Formula & Space group & Method & Electron effective mass [mₑ] \\
\hline
TlZnPuS$_3$ & Cmcm, No. 63 & r²SCAN+rVV10 & 4.10 \\
SrI$_2$ & Pnma, No. 62 & r²SCAN+rVV10 & 0.74 \\
C$_{13}$SbN$_2$H$_{11}$Br$_2$ & Cm, No. 8 & r²SCAN+rVV10 & 5.40 \\
ZnZrNb$_2$O$_8$ & P2, No. 3 & r2SCAN meta-GGA & 2.70 \\
LiSr$_2$TcN$_4$ & P2$_1$/m, No. 11 & r2SCAN meta-GGA & 0.86 \\
Sr$_2$CaBi$_2$ & P$\bar{3}$m1, No. 164 & r²SCAN+rVV10 & 0.14 \\
CaAgScTe3 & P21/m & r²SCAN+rVV10 & 0.47 \\
Tl$_4$Ni$_7$(PO$_4$)$_6$ & Cm, No. 8 & r²SCAN+U & 5.50 \\